DFT results

crystal & system & method & remark & result \\
\hline
gaseous GeO(OH) & name: hydroxooxogermanium & r2SCAN-D4//ωB97X-D3(BJ) & not checked against measurements & first vertical ionization energy 10.50 eV; adiabatic IP 9.45 eV; EA (vertical) 2.57 eV; AEA 2.80 eV; anion vertical detachment energy 2.93 eV \\
gaseous RhCp(N2) & name: (cyclopentadienyl)(dinitrogen)rhodium & r2SCAN-D4//ωB97X-D3(BJ) & not checked against measurements; a ground state's spin is unsure & first vertical ionization energy 6.85 eV; adiabatic IP 6.64 eV; EA (vertical) 0.96 eV; AEA 1.32 eV \\
gaseous La(OH) & name: hydroxolanthanum & r2SCAN-D4//ωB97X-D3(BJ) & not checked against measurements; not a one-electron transition, so may not be a spectrum's first strong band & first vertical ionization energy 5.34 eV \\
gaseous Ga(NMe3) & name: (trimethylamine)gallium & ωB97M-V//ωB97X-D3(BJ) & not checked against measurements & first vertical ionization energy 4.72 eV; adiabatic IP 4.66 eV \\
gaseous SnMe3(OMe) & name: methoxotrimethyltin & ωB97M-V//ωB97X-D3(BJ) & not checked against measurements & first vertical ionization energy 9.15 eV; adiabatic IP 8.56 eV \\
gaseous AlEt2Cl & name: chlorodiethylaluminium & PBE0-D3(BJ)//ωB97X-D3(BJ) & - & first vertical ionization energy 9.11 eV; adiabatic IP 8.58 eV \\
gaseous InEt & name: ethylindium & ωB97M-V//ωB97X-D3(BJ) & not checked against measurements & first vertical ionization energy 7.24 eV; adiabatic IP 6.96 eV; EA (vertical) 0.10 eV \\
gaseous InCl(NMe2) & name: chloro(dimethylamido)indium & CCSD(T)//ωB97X-D3(BJ) & not checked against measurements & first vertical ionization energy 8.47 eV; AIE (cation is a loosely bound fragment complex) 5.25 eV; EA (vertical) 1.76 eV; AEA 2.61 eV; anion vertical detachment energy 3.14 eV \\
gaseous SiCl2(NH3) & name: amminedichlorosilicon & r2SCAN-D4//ωB97X-D3(BJ) & not checked against measurements & first vertical ionization energy 8.31 eV; adiabatic IP 7.52 eV; adiabatic electron affinity for forming the anion as weakly bound fragments 0.70 eV; VDE of the anion (dissociated into weakly bound fragments) 1.80 eV \\
gaseous PBr2 & name: phosphorus dibromide & ωB97M-V//ωB97X-D3(BJ) & not checked against measurements & first vertical ionization energy 8.51 eV; adiabatic IP 8.36 eV; EA (vertical) 1.63 eV; AEA 1.85 eV; anion vertical detachment energy 1.99 eV \\
gaseous Ge(OH)(OtBu) & name: (tert-butoxo)(hydroxo)germanium & B2GP-PLYP-D3(BJ)//ωB97X-D3(BJ) & not checked against measurements & first vertical ionization energy 9.42 eV; adiabatic IP 8.94 eV; AEA 0.10 eV; anion vertical detachment energy 0.53 eV \\
gaseous AlMe3(OH2) & name: aquatrimethylaluminium & ωB97M-V//ωB97X-D3(BJ) & not checked against measurements & first vertical ionization energy 9.13 eV; adiabatic IP 8.05 eV \\
gaseous TeH(NEtMe) & name: (ethylmethylamido)hydridotellurium & r2SCAN-D4//ωB97X-D3(BJ) & not checked against measurements & first vertical ionization energy 8.10 eV; adiabatic electron affinity for forming the anion as weakly bound fragments 0.96 eV; VDE of the anion (dissociated into weakly bound fragments) 2.37 eV \\
gaseous AlCl & name: aluminium monochloride & PBE0-D3(BJ)//ωB97X-D3(BJ) & - & first vertical ionization energy 9.23 eV; adiabatic IP 9.13 eV \\
gaseous TiBr2 & name: titanium dibromide & CCSD(T)//ωB97X-D3(BJ) & - & first vertical ionization energy 8.35 eV \\
gaseous CrI & name: chromium monoiodide & B2GP-PLYP-D3(BJ)//ωB97X-D3(BJ) & not checked against measurements; includes a large, rough spin-orbit shift & first vertical ionization energy 8.05 eV; adiabatic IP 8.03 eV \\